PW91 run on Ti3Co3SiGe2 in P-6 finished: magnetic moment = 0.0 Bohr magnetons per atom
r2SCAN+rVV10 run on rhombohedral CoNi(11-20) surface in R-3m, 3.7 Å slab finished: magnetic moment = 1.4 Bohr magnetons per atom
PBEsol run on Co, (0001) film, about 8 Å thick, with Fe for the outermost Co finished: magnetic moment = 2.0 Bohr magnetons per atom
PBE run on SrRuO3 in I4/mcm finished: magnetic moment = 0.4 Bohr magnetons per atom; vs measured: SrRuO3 (orthorhombic): saturation moment per atom = 0.28 μB (low temperature)
LDA run on tetragonal MnAu4(110) surface in I4/m, 4.5 Å slab finished: magnetic moment = 0.9 Bohr magnetons per atom
PBEsol run on rutile CrO2(100) surface, 11.0 Å slab finished: magnetic moment = 0.7 Bohr magnetons per atom
PBE run on tetragonal VCoCu(100) surface in I4mm, 4.5 Å slab finished: magnetic moment = 0.3 Bohr magnetons per atom
r2SCAN+rVV10 run on orthorhombic Hf2VCN2(010) surface in Imm2, 6.6 Å slab finished: magnetic moment = 0.1 Bohr magnetons per atom